First-principles data

Formula  Case  Theory  Remark  N 1s core-level binding energy (CLBE, from the surface's pre-adsorption vacuum level, aligned to one measured peak) [eV]
hydroxylated m-HfO2(-111) with terminal and bridging OH coverages of 2.3 and 2.3 nm⁻²  N atom (in C16H40N4Ta; bonded to C and Ta) of reacted Ta(NtBu)(NEt2)3 (turned into C16H40N4Ta (with H from the slab, on O)), adsorbate coverage of 0.57 per nm²  r2SCAN ΔSCF on r2SCAN+rVV10 geometries  its lab check passed, but had no case like this; other products may be lower  401.35